vdW-DF-cx gives LaAu2Zn2 (space group I4/mmm) (remark: without LO-TO splitting) a highest zone-center phonon of 178 cm⁻¹.
r²SCAN gives Cu₂Pt (space group Cmcm) (remark: without LO-TO splitting) a highest zone-center phonon of 227 cm⁻¹.
r²SCAN predicts that KICl (space group Cm) (remark: without LO-TO splitting) has a highest zone-center phonon of 279 cm⁻¹.
rVV10 gives BrHTeTi (space group R3m) (at the lattice parameters of ZrTeHBr) (remark: without LO-TO splitting) a highest zone-center phonon of 831 cm⁻¹.